DFT results

Formula  Space group  System  Theory  Remark  Result
AlSiGeTaO$_{8}$  I-4m2  +1% biaxial strain in the (001) plane, other dimensions held  r²SCAN  doubtful  directionally averaged hole effective mass (harmonic mean) 1.456 m_e
InGaPAs  P-4m2  +1.5% biaxial strain in the (001) plane, other dimensions held  GGA-PBEsol  doubtful: the gap is so narrow that the bands may be inverted  directionally averaged hole effective mass (harmonic mean) 0.048 m_e
Y$_{2}$HfSiO$_{7}$  Cm  -0.5% uniaxial strain along [001]  GGA-PBE  doubtful  directionally averaged hole effective mass (harmonic mean) 1.693 m_e
SnPtS$_{4}$  Imma  +1.5% shear strain between [100] and [010]  GGA-PBEsol  -  directionally averaged hole effective mass (harmonic mean) 0.645 m_e; total energy per atom referenced to zero strain 0.311 meV per atom; shear stress σ$_{s}$ 0.306 GPa
CaPbTi$_{2}$O$_{6}$  P4/mmm  -  r²SCAN  doubtful  directionally averaged hole effective mass (harmonic mean) 1.383 m_e
Ga$_{2}$BAl$_{3}$N$_{6}$  P31m  +2% biaxial strain in the (0001) plane  GGA-PBEsol  -  directionally averaged hole effective mass (harmonic mean) 0.630 m_e; total energy per atom referenced to zero strain 11.43 meV per atom; average in-plane normal stress (+ tensile, − compressive) 9.183 GPa
ordered PbSn$_{0.5}$Ge$_{0.5}$F$_{4}$  P4mm  -  LDA  -  directionally averaged hole effective mass (harmonic mean) 2.853 m_e
La$_{2}$YAl$_{3}$O$_{9}$  P-3m1  -  r2SCAN+rVV10  -  directionally averaged hole effective mass (harmonic mean) 0.853 m_e